We ran HSE06 hybrid DFT on Hf2Ti2Se3S5 [P1] (remark: doubtful: it includes the strain energy of another functional's geometry) and found that its excess enthalpy over a mechanical mixture of C2/c HfTiS4 and C2/c HfTiSe4 is 0.158 meV/atom.

When monoclinic HfTiSe3S [C2] is calculated with HISS (remark: doubtful: it includes the strain energy of another functional's geometry), the excess enthalpy over a mechanical mixture of C2/c HfTiS4 and C2/c HfTiSe4 is 3.945 meV/atom.